First-principles data

With PBEsol, we obtain for $\mathrm{Lu_{In}}$ (11-fold site) in trigonal In3 Ni2 in P$\bar{3}$m1 (1 of 18 replaced) an average DOS within approximately ±0.4 eV of the Fermi level of 0.369 states/eV per atom.